DFT results

r2SCAN+D3(BJ) gives Hf2PtS6 (space group R-3) (remark: doubtful) a harmonic average of the effective mass of holes over crystal directions of 0.590 mₑ.
rMS-RPBEl predicts that tetragonal Al3 Mo2 (space group I4/mmm, #139) has a volume of 15.4 A^3/atom.
TM predicts that cubic Ba2 O6 Ti1 W1 (space group Fm-3m, #225) has a volume of 13.1 A^3/atom.
r2SCAN+rVV10 predicts that stibnite Sb<sub>2</sub>S<sub>3</sub> (space group Pnma, #62) (shear strain of +1.5% between the [001] and [010] directions) has a calculated lowest direct bandgap of 1.593 eV. Experiment gives unstrained Sb2S3 (Pnma) a smallest direct gap of 1.72 eV (single crystal, direct, optical absorption).
PET-MAD-S 1.6 (machine-learned potential) predicts that Cu2C2N2SeS (space group Pm) has an E<sub>form</sub> of 0.15 eV per atom.
GGA-PBEsol predicts that tetragonal Bi2 Cu1 Ge1 (space group I-42d, #122) has a volume of 29.2 A^3/atom.
GGA-PBEsol gives monoclinic Al2 Ga2 N1 P3 (space group Cm, #8) a calculated lowest direct bandgap of 0.389 eV.
GGA-PBEsol predicts that rhombohedral Cd1 Ge1 O3 (space group R-3c, #167) (under 5 GPa) has a harmonic average of the effective mass of holes over crystal directions of 1.889 mₑ.
GGA-PBEsol gives CoNi5Te8 (space group F-43m) a density of states N(E) averaged over approximately E<sub>F</sub> ± 0.4 eV of 0.617 states/eV per atom.
r2SCAN0 gives orthorhombic Cu2 Ge1 S1 Se2 (space group Cmc2<sub>1</sub>, #36) a calculated energy band gap of 1.98 eV.
HSE06 gives hexagonal Au2 Co2 Cu1 Sb1 (space group P-6m2, #187) a calculated energy band gap of 0.00 eV.
r2SCAN+D3(BJ)+SOC predicts that tetragonal Au1 Ba2 Pt3 Sn4 (space group P-4m2, #115) has a calculated energy band gap of 0.00 eV.
rev-vdW-DF2 gives Mo3WTe8 (space group Imm2) (-0.8% uniaxial strain along [100]) (remark: doubtful) an electron band mass of 0.47 mₑ.
EAM (force field) gives Ta3Mo4 (space group I4mm) an incompressibility of 227 GPa.
r2SCAN-L gives tetragonal YNbO4 (space group I41/a) a strong optical absorption onset E<sub>onset</sub> at 10 μm⁻¹ of 4.343 eV, a power reflection coefficient at 589 nm of 15.85 %, a n at 589 nm of 2.323, an imaginary refractive index (589 nm) of 0.000, a n at 193 nm of 2.491 and an imaginary refractive index (193 nm) of 0.955.
r²SCAN gives monoclinic Nb1 O4 Sc1 (space group C2/c, #15) a volume of 11.0 A^3/atom.